Simulation summary

| formula | space group | functional | magnetic moment [μ_B/atom] |
|---|---|---|---|
| SrAg₂Se₂ (strontium silver selenide) | P3̄m1, no. 164 | r²SCAN+rVV10 | 0.00 |
| gold(I) sulfate | Ccce, no. 68 | r²SCAN+D4 | 0.00 |
| LiCuZrS₃ (lithium copper zirconium sulfide) | Cmc2₁, no. 36 | r²SCAN | 0.00 |
| HfNF | Pbcm | HSE06 | 0.00 |
| CsZnBO₃ | P2₁3, no. 198 | HSE06 | 0.00 |
| LiBiTe₂ (lithium bismuth telluride) | Fdd2, no. 43 | r²SCAN | 0.00 |
| SrCaSn2S4 | P4mm | r²SCAN | 0.00 |
| Li₂HgSiTe₄ | I4̄, no. 82 | r²SCAN+rVV10 | 0.00 |